First-principles data

SnZr4S8 in R-3m, #166 was studied in optB88-vdW, where its density of states within about 0.4 eV of the Fermi energy equals 0.412 states/eV per atom. Within vdW-DF-C09, Au4GeSb3 in Pm-3m, #221 is found to have a density of states within about 0.4 eV of the Fermi energy of 0.454 states/eV per atom. SrNiSiN in P4/nmm was studied in hybrid DFT (HSE06), where its density of states within about 0.4 eV of the Fermi energy equals 0.229 states/eV per atom. Within DFT (PBEsol), Sn3Pd12Ti in P4/mmm, #123 is found to have a density of states within about 0.4 eV of the Fermi energy of 0.339 states/eV per atom. Sn substituting for In in InCu3 in P6_3/mmc, #194 (substituted fraction x = 1/6) was studied in DFT (r2SCAN), where its density of states within about 0.4 eV of the Fermi energy equals 0.301 states/eV per atom. Within vdW-DF2, the neutral O interstitial in Al3CuNi2 in P2_1/m, #11 (supercell of 24 atoms) is found to have a density of states within about 0.4 eV of the Fermi energy of 0.289 states/eV per atom. GaZn2Y9 in Cmmm, #65 was studied in DFT (r2SCAN), where its density of states within about 0.4 eV of the Fermi energy equals 1.167 states/eV per atom, its Hill-averaged shear modulus G_H equals 27.96 GPa, its Young's modulus E in the Hill approximation equals 69.96 GPa, its E_mix (ref. Y3Zn and Y3Ga, both P4/mmm) equals -3.970 meV atom⁻¹, its ν (Hill average) equals 0.251 and its speed of sound (longitudinal, polycrystalline) equals 4.151 km/s. Within r²SCAN+SOC, Zr substituting for W (15-fold site) in W5Si3 in C2/c, #15 (substituted fraction x = 1/20) is found to have a density of states within about 0.4 eV of the Fermi energy of 0.489 states/eV per atom.